compound	space group	theory	result
Mn9Co7	Pm-3m, no. 221	r²SCAN + SOC	spin-only saturation magnetization μ₀M_s 1.86 T
Au2ZnIn2	Pmmn, no. 59	r²SCAN	C_abs/V of a small sphere in water (400–700 nm) 12 μm²/μm³; C_abs/V of a small sphere in water (700–1350 nm) 3.2 μm²/μm³
LiRhGa2	Fm-3m	r²SCAN	g(E_F) 0.34 per eV per atom
MnSbSe4	P2/m	r²SCAN+rVV10	shear elastic modulus 19.3 GPa; elastic modulus 49.0 GPa; Poisson's ratio 0.27; crystal density 5.75 g/cm³; bulk modulus B 27.9 GPa; universal anisotropic index 4.1
Ac3Ta2O2N5	I4/mmm, no. 139	r²SCAN	mean atomic volume 15.0 Å³ per atom
CsNpTe2	R-3m, no. 166	r²SCAN+rVV10	E_form -1.45 eV atom⁻¹
Pd2CuP	Pnma, no. 62	r²SCAN	bare Drude plasma energy 3.67 eV; lowest unscreened intraband plasma energy over electric-field directions 3.10 eV; lowest plasmon energy 16.75 eV; −ε_1/ε_2 at 633 nm 0.15; solar absorptance α_s (opaque) 43 %; visible transmittance T_vis at a film thickness of 10 nm 32 %
BaHgNiF6	P-31c, no. 163	r²SCAN+U	average on-site plus induced spin moment μ_s per Ni 2 Bohr magnetons